DFT results

1. a Si dangling bond (backed by two Si and one O) near the interface of SiO2 on Si(001) under 1.5% biaxial tension, 0.8 Å into the Si from interface 2: HSE06 (remark: one site in one model; one charge is only metastable; this method failed its lab check) (0/-1) charge transition level above the Si VBM 1.23 eV, (0/-1) charge transition level below the CBM of Si -0.35 eV, defect level (0/-1) above E_V of a-SiO₂ 5.51 eV, E_CBM(a-SiO₂) − ε(0/-1) 1.96 eV
2. O vacancy near the interface of HfO₂/SiO₂ on the Si(110) substrate, 3.5 Å into the amorphous HfO2 from interface 2, the first interface of SiO2 with HfO2, at a site bonded to 3 Hf: HISS (remark: one site in one model; one charge is only metastable; the glass itself may hold the carrier; the defect moves or rebonds away from this site; a nearby site is lower; a lower state of another sort isn't counted; the same calculation in HSE06 missed its lab check) (+1/0) charge transition level above the Si VBM 2.19 eV